Simulation summary

amorphous Al2O3 with 7.2 OH per nm², C atom (in a molecule with no bond to the surface; bonded to 3 H and C; one of 4 alike) of intact adsorbed SiH3(NiPr2), coverage 0.90 per nm² by PBEsol ΔSCF on r2SCAN+rVV10 geometries (remark: not checked against measurements; one small patch, and a learned potential made the glass; the surface is metastable, as it has a lower form) → C 1s core-level shift with respect to C bound to 3 H and another C in gaseous SiH$_{3}$(NiPr$_{2}$) -0.29 eV
clean W(110) surface, C atom (bonded to 3 H and N; one of 8 alike) of intact adsorbed Zr(NMe2)4, 0.88 nm⁻² coverage by r2SCAN ΔSCF on r2SCAN+rVV10 geometries (remark: not checked against measurements; at best metastable, as a reacted form is lower) → core-level C 1s binding-energy shift (relative to C bonded to 3 H and N in gaseous Zr(NMe2)4, a mean over 8 such atoms, after adding the adsorbate-free surface's work function) -0.43 eV, initial-state part of the C 1s shift (relative to C bonded to 3 H and N in gaseous Zr(NMe2)4, a mean over 8 such atoms, after adding the adsorbate-free surface's work function) 2.01 eV, final-state (screening) part of the C 1s shift (relative to C bonded to 3 H and N in gaseous Zr(NMe2)4, a mean over 8 such atoms, after adding the adsorbate-free surface's work function) -2.44 eV
hydroxylated α-cristobalite SiO$_{2}$(101) (single silanols, 4.9 OH/nm²), C atom (in C8H20HfN2; bonded to 2 H, N and C; C-N 1.47 Å, C-C 1.53 Å; one of 3 alike) of the adsorbed product of the step O-Hf(NEt2)3* + H → O-Hf(NEt2)2* + HNEt2 (earlier: Hf(NEt2)4 binds at O-H and loses NEt2 as HNEt2), 0.61 nm⁻² coverage by PBEsol ΔSCF on r2SCAN+rVV10 geometries (remark: not checked against measurements; the product may have lower forms) → core-level C 1s binding-energy shift (relative to C bonded to 2 H, N and C in gaseous Hf(NEt2)4, a mean over 8 such atoms) -0.17 eV
baddeleyite-type hafnium oxide, Ta-C pair (Ta$_{\mathrm{Hf}}$–C$_{\mathrm{O}}$), charge +3, on the O site with 3 Hf at 2.04 to 2.14 Å, atom: C with 2 O at 1.52 Å, 1 Ta at 2.03 Å and 2 Hf at 2.37 to 2.80 Å, part of the defect by PBEsol ΔSCF on r2SCAN geometries (remark: such values missed their lab check) → C 1s BE shift referenced to the C_i defect with charge +4 -5.38 eV
monoclinic ZrO$_{2}$($\bar{1}$11) hydroxylated to 4.5 bridged OH groups/nm², C atom (bonded to 3 H and C) of intact adsorbed RuCpEt(CO)2, 0.75 nm⁻² coverage by r2SCAN ΔSCF on r2SCAN+rVV10 geometries (remark: not checked against measurements) → core-level C 1s binding-energy shift (relative to C bonded to 3 H and C in gaseous RuCpEt(CO)2) -0.29 eV, initial-state part of the C 1s shift (relative to C bonded to 3 H and C in gaseous RuCpEt(CO)2) 0.50 eV, final-state (screening) part of the C 1s shift (relative to C bonded to 3 H and C in gaseous RuCpEt(CO)2) -0.79 eV
clean Pd(111) surface, C atom (in C5MoO5; bonded to O, and to 3 Pd of the surface) of reacted Mo(CO)6 (split into C5MoO5 (on Pd) and CO (on Pd)), 0.95 nm⁻² coverage by PBEsol ΔSCF on r2SCAN+rVV10 geometries (remark: not checked against measurements; other products may be lower) → C 1s core-level shift (work function of the adsorbate-free surface added) with respect to C bound to O and Mo in gaseous molybdenum hexacarbonyl -2.26 eV
clean Mo(110) surface, C atom (bonded to 3 H and Pt) of intact adsorbed Pt(MeCp)Me3, 0.89 nm⁻² coverage by RPBE ΔSCF on r2SCAN+rVV10 geometries (remark: not checked against measurements; partly dissociated, with a bond stretched by over 18%) → C 1s BE shift (adsorbate-free surface WF added, ref. C bonded to 3 H and Pt in MeCpPtMe3 gas) -1.18 eV
clean Co(0001) surface, C atom (in C6H6N; bonded to H and 2 C, and to 2 Co of the surface) of the adsorbed product of the step aniline → NHPh* + H* (aniline dissociates at a bond to H), 1.19 nm⁻² coverage by RPBE ΔSCF on r2SCAN+rVV10 geometries (remark: not checked against measurements; the product may have lower forms) → core-level C 1s binding-energy shift (relative to C bonded to H and 2 C in gaseous aniline, C-C 1.39 to 1.40 Å, after adding the adsorbate-free surface's work function) -0.35 eV
fluorinated (101) surface of anatase TiO$_{2}$ carrying 5.2 terminal (singly bonded) and 5.2 bridging F per nm², C atom (bonded to 3 H and O) of intact adsorbed MeOH, 0.86 nm⁻² coverage by HSE06 ΔSCF on r2SCAN+rVV10 geometries (remark: not checked against measurements) → C 1s binding energy shift relative to C bonded to 3 H and O in gas-phase methanol 0.55 eV
clean Ru(0001) surface, C atom (in C6H18HfN3; bonded to 3 H and N; C-N 1.45 Å; one of 5 alike) of the adsorbed product of the step Hf(NMe2)4 → Hf(NMe2)3* + NMe2*, 0.99 nm⁻² coverage by PBEsol ΔSCF on r2SCAN+rVV10 geometries (remark: not checked against measurements; the product may have lower forms; the hole is probably overscreened in this small cell; a charge-transfer final state, so the main line may lie higher) → core-level C 1s binding-energy shift (relative to C bonded to 3 H and N in gaseous Hf(NMe2)4, a mean over 8 such atoms, after adding the adsorbate-free surface's work function) 0.56 eV
4H-SiC(11$\bar{2}$0)/SiO$_{2}$ interface structure, C atom (bonded to 3 Si at 1.77 to 1.78 Å; 2.1 Å from the defect's centre; 6.7 Å into the 4H-SiC from the other interface) at a Si vacancy (charge -3; spin moment 1 μB; 6.8 Å into the 4H-SiC from the interface) in a stack by HSE06 ΔSCF (remark: atoms' shifts narrowly missed their lab check; one small model of the interface; the mean of any spin-split line) → C 1s core-level shift relative to the same atom in the defect-free structure -3.12 eV
clean Cu(100) surface, C atom (bonded to 3 H and C) of intact adsorbed acetic acid, 0.99 nm⁻² coverage by r2SCAN ΔSCF on r2SCAN+rVV10 geometries (remark: not checked against measurements; the hole is probably overscreened in this small cell; a charge-transfer final state, so the main line may lie higher) → E$_{B}$(C 1s) + Φ(adsorbate-free surface) − E$_{B}$(C 1s, C bonded to 3 H and C in AcOH gas) -0.63 eV, final-state term of the C 1s CLS (ref. C bound to 3 H and C in AcOH gas, adsorbate-free surface WF added) -1.64 eV